Simulation summary

monoclinic Ba3Cu2K2S10Sb2 (space group C2/m) by r2SCAN+rVV10 => calculated band gap 1.45 eV
orthorhombic FeO4RhZn (space group Imma) by r2SCAN+U => calculated band gap 1.14 eV
cubic CuNi5S8 (space group F-43m) by DFT-HSE06 => calculated band gap 0.00 eV
Cs2PdAs (space group Cmcm) by DFT-HSE06 => calculated band gap 0.00 eV
orthorhombic Ag2HgS4Si (space group Pmn21) by GW (G0W0 from r2SCAN) => calculated band gap 1.73 eV
tetragonal Ni2PdRhSi2 (space group P4mm) by DFT-r2SCAN => calculated band gap 0.00 eV
C4H2F2N2O3 (space group P212121) by DFT-HSE06 => calculated band gap 5.02 eV
MgPaBr6 (space group C2/m) by DFT-HSE06 => calculated band gap 3.24 eV
hexagonal In3ScZr5 (space group P63/mcm) by DFT-r2SCAN => calculated band gap 0.00 eV
tetragonal Cu2MoO12Sr4W (space group P4/m) by r2SCAN+U => calculated band gap 1.79 eV
orthorhombic BeLuRbSe3 (space group Cmcm) by DFT-HSE06 => calculated band gap 2.96 eV
SmTbS3 (space group Pnma) by DFT-HSE06 (remark: 4f levels left out) => calculated band gap 1.50 eV
rhombohedral Cr3S8Sn (space group R-3m) by DFT-HSE06 => calculated band gap 0.00 eV
orthorhombic O4TaV (space group Cmmm) by DFT-HSE06 => calculated band gap 2.20 eV
trigonal NbS4Se2Ta2 (space group P3m1) by DFT-HSE06 => calculated band gap 0.00 eV
monoclinic Li5O5Ta (space group C2/c) by GW (G0W0 from r2SCAN) => calculated band gap 6.39 eV